Calculated properties

Si(100)(2×1) with OH–Si–Si–H dimers all oriented the same way in the row, after F replaces 3.4 OH/nm², recoil ejection of SiF from the surface, kick along the outward normal to the group SiF as a whole, which has 3 Si-Si bonds to the surface and whose Si lies 1.51 Å below the highest atom, 1.18 nm² cell at 0 K, one trajectory after a recoil of 8.666 eV; r2SCAN molecular dynamics; net restoring force F acting on the recoiling SiF at 8.8 fs: 3.46 eV/Å; net restoring force F acting on the recoiling SiF at 19.3 fs: 4.62 eV/Å; net restoring force F acting on the recoiling SiF at 29.8 fs: 2.79 eV/Å; net restoring force F acting on the recoiling SiF at 44.8 fs: 1.27 eV/Å; net restoring force F acting on the recoiling SiF at 61.3 fs: 1.14 eV/Å; net restoring force F acting on the recoiling SiF at 79.3 fs: 1.05 eV/Å